- InTlSr$_{2}$BrCl$_{5}$ (P1, triclinic): r2SCAN (remark: doubtful: two programs disagree under PBEsol) directional harmonic mean hole mass ⟨1/m$_{h}$*⟩⁻¹ 3.583 m_0
- Li$_{2}$KSbSe$_{2}$S$_{2}$ (Fmm2, orthorhombic): mBEEF directional harmonic mean hole mass ⟨1/m$_{h}$*⟩⁻¹ 2.070 m_0, mixing energy relative to KLi$_{2}$SbSe$_{4}$ and KLi$_{2}$SbS$_{4}$ in the I$\bar{4}$2m structure 4.902 meV per atom
- SnAu$_{2}$BaS$_{4}$ (I222, orthorhombic): PBEsol directional harmonic mean hole mass ⟨1/m$_{h}$*⟩⁻¹ 0.477 m_0, shear modulus (VRH average) 10.43 GPa, modulus of elasticity (Hill average) 28.27 GPa, Poisson's ratio (Voigt–Reuss–Hill average) 0.355, longitudinal wave speed c$_{L}$ in a polycrystal 2.700 km/s
- Cd$_{4}$ZnSSeTe$_{3}$ (Cm, monoclinic): r2SCAN (remark: doubtful) directional harmonic mean hole mass ⟨1/m$_{h}$*⟩⁻¹ 0.235 m_0
- Pb4CdSTe4 (R3m): LDA directional harmonic mean hole mass ⟨1/m$_{h}$*⟩⁻¹ 0.173 m_0
- InCdSbS (R3m, rhombohedral): mBJ directional harmonic mean hole mass ⟨1/m$_{h}$*⟩⁻¹ 0.181 m_0
- InCdScO$_{4}$ (R3m, rhombohedral): PBEsol directional harmonic mean hole mass ⟨1/m$_{h}$*⟩⁻¹ 2.049 m_0, shear modulus (VRH average) 35.63 GPa, modulus of elasticity (Hill average) 98.92 GPa, elastic constant C$_{11}$ 210.9 GPa, elastic constant C$_{12}$ 140.4 GPa
- CdBeSSe (R3m, rhombohedral): PBEsol directional harmonic mean hole mass ⟨1/m$_{h}$*⟩⁻¹ 0.332 m_0, shear modulus (VRH average) 25.83 GPa, modulus of elasticity (Hill average) 68.18 GPa, elastic constant C$_{11}$ 87.54 GPa, elastic constant C$_{12}$ 40.59 GPa
- VBaF$_{6}$ (R$\bar{3}$m, rhombohedral): r2SCAN+rVV10 (remark: doubtful) directional harmonic mean hole mass ⟨1/m$_{h}$*⟩⁻¹ 7.990 m_0
- Pb$_{5}$S$_{4}$Se (I4/mmm, tetragonal): r2SCAN directional harmonic mean hole mass ⟨1/m$_{h}$*⟩⁻¹ 0.151 m_0
- CdBeGeSO$_{3}$ (P1, triclinic): PBEsol (remark: doubtful) directional harmonic mean hole mass ⟨1/m$_{h}$*⟩⁻¹ 2.105 m_0
- B$_{4}$PAsSb$_{2}$ (Pmm2, orthorhombic): rev-vdW-DF2 (remark: doubtful: the gap is so narrow that the bands may be inverted) directional harmonic mean hole mass ⟨1/m$_{h}$*⟩⁻¹ 0.238 m_0